| Crystal | Space group | System | Method | Remark | Result |
|---|---|---|---|---|---|
| K3Ce3TiS8 | R-3m | - | HSE06 | - | calculated band gap 2.11 eV |
| GaAlP2 | P-4m2 | interstitial Al | r²SCAN with HSE06 band edges | further charges may be stable | zero phonon line (electron capture at charge +3) 1.39 eV; relaxation energy (electron capture at charge +3) 0.07 eV; emission peak if radiative (electron capture at charge +3) 1.32 eV; emission width at 300 K (electron capture at charge +3) 0.15 eV |
| baddeleyite-type hafnium(IV) oxide | - | O self-interstitial adjacent to a Nb substitutional on Hf (O(i)–Nb(Hf)) | HSE06 | shallow levels aren't counted | highest stable charge 3 e |
| InAlVF6 | P312 | - | r²SCAN+U | - | rms displacement along one axis at 0 K (In) 0.056 Å; rms displacement along one axis at 0 K (Al) 0.050 Å; rms displacement along one axis at 0 K (V) 0.047 Å; rms displacement along one axis at 0 K (F) 0.067 Å |